Q: What does optB86b-vdW give for a 0°-aligned WS2 homobilayer with a lateral offset midway between those of AbA BcB and AbA CaC stacking (at -2% biaxial strain, sites lettered from the bottom, anions in capitals) (remark: not checked against measurements; sensitive to the choice of valence shells)?
A: The total energy referenced to the AbA BcB-stacked structure is 13.36 meV per unit cell and the interlayer gap Δz between the interfacial atomic planes is 3.204 Å.

Task: estimate the TASK on r²SCAN geometries result for Ia-3 In2O3 containing 1.9×10²¹ Nb atoms/cm³ in place of 6.25% of the In atoms (periodic array of neutral dopants, site beside 6 O, at the undoped r2SCAN lattice, site symmetry 2, no spin-orbit coupling) (remark: not checked against measurements; another form is close in energy, and other methods may prefer it).
Answer: mean energy of the third-lowest majority-spin Nb d level in the conduction band (above the valence band edge) 5.40 eV, bottom of the third-lowest majority-spin Nb d level in the conduction band (above the valence band edge) 4.99 eV, top of the third-lowest majority-spin Nb d level in the conduction band (above the valence band edge) 5.82 eV, filling of the third-lowest majority-spin Nb d level in the conduction band 0.0 % and share on Nb of the third-lowest majority-spin Nb d level in the conduction band 52 %

Task: estimate the rev-vdW-DF2 result for SiCl3 on the Ni/Si-terminated (111) surface of NiSi (remark: this method missed its lab check).
Answer: formation energy (gas-phase references: HCl, SiH4, H2) -3.54 eV

Task: estimate the PBEsol + Landauer transport result for H at the Σ9 symmetric tilt GB in bcc Mo with boundary plane (114) and tilt axis [1-10] (interstitial, 2.37 solute atoms per nm²) (remark: the same calculation in r2SCAN missed its lab check on pure metals' clean boundaries).
Answer: impurity-induced excess boundary resistance (resistance × area) -0.016 fΩ m², RA product 0.826 fΩ m², average electron reflection coefficient 51.1 % and Landauer conductance per unit area 0.6194 ×10¹⁵ S/m²

Task: estimate the PBEsol ΔSCF on r²SCAN+rVV10 geometries result for a C atom (in C2H6N; bonded to 3 H and N; one of 2 alike) of reacted Sn(NMe2)4 (split into C6H18N3Sn (on Ti) and C2H6N (on Ti)) on bare (100) face of TiN (coverage 0.86 per nm²) (remark: not checked against measurements; other products may be lower).
Answer: C 1s BE shift vs. C bonded to 3 H and N in Sn(NMe2)4(g) (WF of adsorbate-free surface added) -2.24 eV

Q: What does r²SCAN+rVV10 give for a Ru-for-As substitution (Ru_{As}) in α-arsenic telluride (on the 4i site with 6 Te neighbours at a mean 2.87 Å)?
A: The r_min(Ru–Te), charge state q = 0 is 2.62 Å, the off-center distance of the Ru dopant, charge state 0 is 0.17 Å, the r_min(Ru–Te), charge state q = -1 is 2.62 Å and the off-center distance of the Ru dopant, charge state -1 is 0.18 Å.

Q: What does r²SCAN+rVV10 give for HfF4 adsorbed on Si(100)-(2×1) with one OH and one H per dimer, all OH on the same side of the row (coverage 0.85 per nm², intact) (remark: not checked against measurements)?
A: The adsorption energy E_ads (negative = exothermic) is -1.56 eV.

Task: estimate the r²SCAN on r²SCAN+rVV10 geometries result for a t-Hf0.5Zr0.5O2 (110) slab in vacuum (P42/nmc, 8 cation layers) (indexed on a 3.6 × 3.6 × 5.2 Å cell, Hf and Zr in alternate planes, bare) (remark: not checked against measurements).
Answer: total energy of the corresponding bulk phase relative to the bulk m-phase (P21/c) 114.1 meV per cation

Q: What does scalar-relativistic ωB97M-V give for an isolated system of one neutral helium atom and one neutral krypton atom (lowest electronic state found, head-on collision, by centre-of-mass energy) (remark: the same calculation in r2SCAN missed its lab check on noble gases' repulsion below 80 eV)?
A: The minimum internuclear distance at a collision energy of 1 eV is 1.990 Å, the minimum internuclear distance at a collision energy of 3 eV is 1.676 Å, the minimum internuclear distance at a collision energy of 10 eV is 1.306 Å, the minimum internuclear distance at a collision energy of 30 eV is 0.946 Å, the minimum internuclear distance at a collision energy of 100 eV is 0.631 Å and the minimum internuclear distance at a collision energy of 300 eV is 0.4201 Å.

Q: What does DFT-PBEsol give for a Rh cluster with 6 atoms on θ-TaN(0001), the next N sites being fully occupied by NH (lowest heaped or upright form) (remark: an idealized termination)?
A: The closest Rh···Rh contact within the cluster is 2.31 Å, the shortest adsorbate–H(surface) distance is 2.02 Å, the cluster net charge from Bader analysis is 0.24 e, the μ_spin(cluster), Hirshfeld is 3.9 μ_B and the energy to detach the cluster from the support with its shape held frozen (positive if bound) is 3.21 eV.

Q: What does DFT (r2SCAN) give for cubic copper (Cu) (space group Fm-3m, no. 225) (under a constant hydrostatic pressure of 4 GPa, in tension along [100], other stresses relaxed, stress and strain counted from the hydrostatic state) (remark: past the first instability in r2SCAN)?
A: The separation of the neighboring copper atoms pulled apart most under tensile loading to 25% strain is 2.776 Å, the separation of the neighboring copper atoms pulled apart most under tensile loading to 27.5% strain is 2.809 Å, the separation of the neighboring copper atoms pulled apart most under tensile loading to 30% strain is 2.843 Å, the separation of the neighboring copper atoms pulled apart most under tensile loading to 32.5% strain is 2.877 Å, the separation of the neighboring copper atoms pulled apart most under tensile loading to 35% strain is 2.912 Å and the separation of the neighboring copper atoms pulled apart most under tensile loading to 37.5% strain is 2.947 Å.

Task: estimate the r²SCAN+rVV10//rev-vdW-DF2 result for CH3OH* → CH2OH* + H* on ethylbenzene-precovered Ru(0001) (1.3 molecules/nm²) (1.59 nm² cell, PhEt: ethylbenzene) (remark: not checked against measurements).
Answer: reaction energy at infinite separation of the adsorbed species -0.39 eV

Task: estimate the r²SCAN+rVV10 result for β-phase Si3N4(0001) with 6.0 NH2 and 6.0 NH per square nanometre and PH3 adsorbed on it (coverage 0.67 per nm², intact) (remark: not checked against measurements).
Answer: adsorption energy E_ads (negative = exothermic) -0.25 eV

Task: estimate the DFT (r2SCAN) result for Co on Mg's site in MgO (space group Fm-3m).
Answer: local magnetic moment on the Co atom in charge state -1, within its PAW sphere 1.90 μ_B

Q: What does LAK on r²SCAN geometries give for an H atom (neighbours Zn at 1.74 Å (which has 3 O), In at 1.94 Å (3 O); nearest O at 3.05 and 3.08 Å) at an O vacancy holding one H (charge 0; as H on metal; the missing O was bonded to 2 In and 2 Zn; nearest metals In at 1.8 Å, In at 2.2 Å, Zn at 2.3 Å, Zn at 2.5 Å and Ga at 4.0 Å) in amorphous InGaZnO4 of low density (5.24 g/cm³) (remark: a learned potential made the glass; this form is never the stable one in HSE06)?
A: The site-projected s spin magnetisation (PAW sphere) is 0.037 electrons.

Q: What does ωB97M-V/SMD//B3LYP-D4 give for the transition state in the aqueous cleavage of the Ge-H bond of GeH(GeH3)F-H (a cluster model of germanium) by HF2⁻ (3 further explicit waters, etchant at 1 mol/L, direct path with no adduct; at this point: Ge-F forms, Ge-O forms, Ge-H breaks and 2 H transfers)?
A: The Ge(central)–H(leaving) Wiberg index is 0.32, the charge of the central Ge in Knizia's intrinsic atomic orbital scheme is 0.98 e, the net atomic charge of the leaving H from IAO population analysis is -0.23 e and the WBI of the forming Ge–F bond is 0.41.

Q: What does RPBE//rev-vdW-DF2 give for the step c-[CH2CH2CH2CHCH2CH2CHCH](ad) → cod(ad) + H(ad) on the (211) facet of Rh (cod: 1,5-cyclooctadiene) (remark: not checked against measurements)?
A: The reaction energy at infinite separation of the adsorbed species is -0.56 eV.

Task: estimate the r²SCAN+rVV10 result for a shorted metal-ferroelectric-metal structure of Pca2_1 Hf0.5Zr0.5O2(001) with Mo(110) as top and bottom electrodes (8 cation planes thick, ordered alloy, bcc Mo strained to fit the film, abrupt single-domain model, polarization counted from cubic fluorite, with 1/2 H added for each outermost cation at its top interface, at the bottom electrode) (remark: this method missed its lab check; includes any change in the interface's bonding).
Answer: electron barrier change ΔΦ_n upon polarization switching (away from the electrode minus toward it) 0.29 eV, change in electron Schottky barrier height on polarization reversal, scaled to a thick film (P away from minus toward the electrode) 0.29 eV and effective interfacial screening length 0.023 Å

Task: estimate the ωB97M-V//ωB97X-D3(BJ) result for gaseous InMe2(NEt2) (name: (diethylamido)dimethylindium).
Answer: N 2p character of the vertically ionized orbital 72 %, C 2p character of the vertically ionized orbital 10 %, H 1s character of the vertically ionized orbital 8 %, In 5p character of the vertically ionized orbital 6 % and √⟨r²⟩ of the orbital emptied upon vertical ionization 1.6 Å

Q: What does DFT (r2SCAN) give for SiC (space group P63mc) (4H polytype, in shear on (0001) along [2-1-10], other stresses relaxed)?
A: The stiffness of the softest long-wavelength acoustic mode at a shear strain of 28% is 39.2 GPa.

Task: estimate the RPBE//r²SCAN+rVV10 result for the reaction H* + H* → H2(g) (recombinative desorption) at the two atoms of one dimer (Si-H and Si-H) on otherwise clean Si0.25Ge0.75(001)-(2×1) coherently strained to Si (−3.0% strain) (2.36 nm² cell) (remark: not checked against measurements; one random arrangement of the alloy).
Answer: reaction energy with products at infinite separation 1.51 eV, surface reaction energy excluding product desorption 1.52 eV and desorption energy of the gaseous product -0.01 eV

Task: estimate the transition-state theory on optB88-vdW//r²SCAN+rVV10 result for MoCl5 adsorbed on a full inhibitor layer of butanethiol (bound by BuSH + OH* → C4H9S* + H2O; 2.7 per nm²) on a-TiO2 with an OH site density of 4.1 sites/nm² (1.46 nm² cell, gas at 10 Pa) (remark: not checked against measurements; one patch of a glass that a learned potential made; with estimated vibrations).
Answer: common logarithm of the fraction of sites occupied by the intact molecule at equilibrium at 400 °C, disregarding reactions -2.6

Task: estimate the HISS result for a Rh interstitial defect (Rh_{i}) in baddeleyite-type hafnium oxide (net spin 1 μB at charge 0 and 0 μB at charge -1) (remark: one charge is never the lowest (negative U); a lower electronic state was found; the host also self-traps holes; such values missed their lab check).
Answer: E_em^vert (h⁺ capture, initial q = -1) 3.63 eV

Task: estimate the LAK ΔSCF on r²SCAN geometries result for a Ga atom (with a share of the trapped electrons; neighbours O at 1.95, 2.03 and 2.03 Å; nearest metal Zn at 2.50 Å; 2.89 Å from the defect) at interstitial H (charge -1; as a hydroxyl; nearest metals Zn at 2.5 Å, In at 2.7 Å, In at 2.8 Å, Ga at 2.9 Å and Zn at 2.9 Å) in a-InGaZnO (In:Ga:Zn = 2:2:1) (remark: not checked against measurements; a learned potential made the glass; it may ionize in a larger cell; metals trap two of the electrons, and in HSE06 such forms are almost never as stable as charge +1; includes a lasting rearrangement of the glass; without the cell's charged background, about 0.2 eV higher per unit of positive charge).
Answer: ΔE_B(Ga 2p) with respect to the pristine-film Ga average -0.50 eV

Task: estimate the transition-state theory on ωB97M-V//PBE0-D3(BJ) result for the gas-phase reaction Ir(C5Me5)(CO)2 + NH3 → Ir(NH2)(CO)2 + C5Me5H (remark: not checked against measurements; the saddle lies below the separated products; the barrier from the reactants' complex may be much higher).
Answer: log10 of the pseudo-first-order rate coefficient (s⁻¹) at 200 °C under 100 Pa of the co-reactant -14.9, log10 of the pseudo-first-order rate coefficient (s⁻¹) at 300 °C under 100 Pa of the co-reactant -12.0 and log10 of the pseudo-first-order rate coefficient (s⁻¹) at 400 °C under 100 Pa of the co-reactant -9.9

Task: estimate the r²SCAN+rVV10 result for rhodium cluster containing 3 atoms on alpha-cristobalite SiO2(101), single silanol density 4.9 per nm² (remark: this method missed its lab check; reactions weren't searched for, so a lower one may exist).
Answer: relative energy of the surface-bond-cleaving geometry versus the lowest-lying intact geometry -0.62 eV

Q: What does DFT-PBEsol give for the Si vacancy on the Si termination of C49-phase ZrSi2(021) (ideal cut) (remark: the same calculation in r2SCAN missed its lab check on pure metals' adatoms; another, rearranged cut of this plane is lower; this ideal face wouldn't be stable in equilibrium)?
A: The E_m (∥ [100]) is 0.97 eV, the activation energy for diffusion along [100] (formation + migration), stoichiometric crystal at 300 °C is 1.48 eV, the migration barrier along [100] relative to the lowest metastable state on the path is 0.81 eV, the migration barrier perpendicular to [100] is 1.95 eV and the E_a of diffusion ⊥ [100], formation energy included, stoichiometric crystal at 300 °C is 2.46 eV.

Q: What does rev-vdW-DF2 on r²SCAN+rVV10 geometries give for the reaction Si-O + H2O → Si-OH + H-O of one molecule with one Si-O bond in Na2Si2O5 in non-crystalline form (at one 1.56 Å bond picked as typical, with the attacked Si bonded to 4 O, and the leaving O to 1 Si and 3 Na at angles of 112°, 113° and 144° to the bond) (remark: the same calculation in r2SCAN+rVV10 missed its lab check on reaction energies; a learned potential made the glass; other bonds change too; the search is unsure in glasses with a metal; the attacked bond doesn't fully break; includes a lasting rearrangement of the glass)?
A: The overall reaction energy from the free gas molecule and guest-free glass to the product (negative if downhill) is 0.23 eV.

Task: estimate the scalar-relativistic PBE0 result for an isolated system of one neutral krypton atom and one neutral strontium atom (lowest electronic state found, head-on collision, by centre-of-mass energy) (remark: not checked against measurements).
Answer: minimum internuclear distance at a collision energy of 1 eV 2.626 Å, minimum internuclear distance at a collision energy of 3 eV 2.258 Å, minimum internuclear distance at a collision energy of 10 eV 1.888 Å, minimum internuclear distance at a collision energy of 30 eV 1.551 Å, minimum internuclear distance at a collision energy of 100 eV 1.189 Å and minimum internuclear distance at a collision energy of 300 eV 0.889 Å

Task: estimate the HSE06 on r²SCAN geometries result for an In atom (with a share of the trapped electrons; neighbours O at 2.23, 2.34, 2.36 and 2.60 Å; nearest metal In at 3.09 Å; 1.5 Å from the defect) at an O vacancy holding one H (charge -1; as H on metal; the missing O was bonded to 3 In; nearest metals In at 1.5 Å, In at 2.2 Å, Ga at 2.5 Å, In at 2.7 Å and In at 3.5 Å) in a-InGaZnO (In:Ga:Zn = 3:1:2) (remark: such values missed their lab check, which had only other elements; a learned potential made the glass; it may ionize in a larger cell; metals trap two of the electrons, and in HSE06 such forms are almost never as stable as charge +1; includes a lasting rearrangement of the glass).
Answer: ¹¹⁵In quadrupolar coupling constant C_Q -313 MHz and quadrupolar asymmetry parameter η_Q 0.59

Q: What does r²SCAN+rVV10 give for Pca2₁ HfO2 with Sc on 6.25% and Ta on 6.25% of the cation sites (stress-free, one quasi-random Hf28Sc2Ta2O64 cell, uniform polarization reversal through the tetragonal structure) (remark: not checked against measurements)?
A: The ferroelectric switching barrier is 83.5 meV per formula unit, the total energy change on polarization reversal with the dopant configuration frozen is -1.2 meV per formula unit and the switched charge density along c divided by two (P_s) is 54.5 μC/cm2.

Task: estimate the B2GP-PLYP-D3(BJ)//ωB97X-D3(BJ) result for gaseous RhMeF (name: fluoro(methyl)rhodium) (remark: not checked against measurements; spin-contaminated).
Answer: vertical ionization energy 9.19 eV and vertical first electron affinity 1.27 eV